r2SCAN predicts that BaBe5P4 (space group I-4m2, #119) has an enthalpy of formation of -0.58 eV per atom.
r2SCAN+rVV10 gives RbNaS2 (space group P-62m, #189) a volume per atom of 28.6 Å3/atom.